{"formula": "ZrMo2O8", "sg": "Pmn21", "xc": "r²SCAN", "remark": "signs depend on the cell's orientation", "piezoelectric modulus d15 [pC/N]": 16.5, "piezoelectric modulus d24 [pC/N]": 1.4, "piezoelectric modulus d31 [pC/N]": 2.8, "piezoelectric modulus d32 [pC/N]": 0.3, "piezoelectric modulus d33 [pC/N]": 3.6}
{"formula": "elpasolite Cs2AgBiCl6", "xc": "r2SCAN+rVV10", "phonon cutoff frequency [cm⁻¹]": 286, "average phonon wavenumber [cm⁻¹]": 100, "Debye temperature Θ_D based on the mean phonon frequency ⟨ω⟩ [K]": 193, "largest phonon band gap [cm⁻¹]": 46, "ZPE [meV/atom]": 18.7, "specific isochoric heat capacity c_v at T = 298 K [J/g·K]": 0.305}
{"formula": "lithium niobate-type MgTiO3", "xc": "r²SCAN", "root-mean-square displacement of magnesium along the c axis at 298 K [Å]": 0.073, "u_rms of Mg perpendicular to c at 298 K [Å]": 0.070, "root-mean-square displacement of titanium along the c axis at 298 K [Å]": 0.057, "u_rms of Ti perpendicular to c at 298 K [Å]": 0.059, "root-mean-square displacement of oxygen along the c axis at 298 K [Å]": 0.072, "u_rms of O perpendicular to c at 298 K [Å]": 0.069}
{"formula": "monoclinic Cu2(PO4)(OH)", "sg": "P2_1/c", "xc": "r²SCAN", "rms displacement of P along the a axis at 298 K [Å]": 0.078, "square root of the b-axis mean-square displacement of P at 298 K [Å]": 0.082, "root-mean-square displacement of phosphorus along the c axis at 298 K [Å]": 0.074, "rms displacement of O along the a axis at 298 K [Å]": 0.109, "square root of the b-axis mean-square displacement of O at 298 K [Å]": 0.108, "root-mean-square displacement of oxygen along the c axis at 298 K [Å]": 0.102}
{"formula": "monoclinic barium yttrium fluoride (BaY2F8)", "sg": "C2/m", "xc": "r²SCAN", "ε_∞": 2.45, "ionic part of the relative permittivity": 7.58, "refractive index": 1.57, "birefringence": 0.027, "sub-gap reflectivity R": 0.049, "optical polarizability [Å³ per formula unit]": 12.0, "experiment": "refractive index = 1.51 (monoclinic, at 1000 nm, average over directions)"}
{"formula": "D019 MoIr3", "case": "Mo 3d core level, reference: molybdenum, in space group 229", "xc": "r²SCAN", "E_B referred to the Fermi level [eV]": 228.50, "core-level binding energy shift [eV]": 0.60, "initial-state term of the binding energy shift ΔE_B [eV]": 0.82, "relaxation contribution to the binding energy shift [eV]": -0.22}
{"formula": "rhombohedral barium scandium iridium oxide (Ba3ScIrO6)", "sg": "R-3c", "case": "T/K = 300", "xc": "r²SCAN", "κ_lat (a axis) [W/m·K]": 4.9, "lattice contribution to the b-axis thermal conductivity [W/m·K]": 4.9, "κ_L along c [W/m·K]": 9.2}
{"formula": "Y2RuO6", "sg": "P21/c", "xc": "r²SCAN", "computed band gap [eV]": 0.12}
{"formula": "triclinic Rb3In(IO3)6", "sg": "P-1", "xc": "r²SCAN", "I–O nearest-neighbor distance [Å]": 1.80, "In–O nearest-neighbor distance [Å]": 2.13, "Rb–O nearest-neighbor distance [Å]": 2.79}
{"formula": "cubic calcium beryllium oxide (Ca12Be17O29)", "sg": "F-43m", "case": "T/K = 300", "xc": "r²SCAN", "median mean free path of heat-carrying phonons [nm]": 46, "κ-weighted median phonon speed [km s⁻¹]": 4.7, "κ-weighted median phonon relaxation time [ps]": 9.8}
{"formula": "SrAg2Se2", "sg": "P-3m1", "xc": "r2SCAN+rVV10", "Ag RMS displacement per axis at 0 K [Å]": 0.052, "Sr RMS displacement per axis at 0 K [Å]": 0.044, "Se RMS displacement per axis at 0 K [Å]": 0.044}
{"formula": "cubic indium aluminum arsenide (InAl3As4)", "sg": "P-43m", "xc": "r2SCAN + SOC", "undoped Seebeck coefficient at 900 K [μV/K]": -259}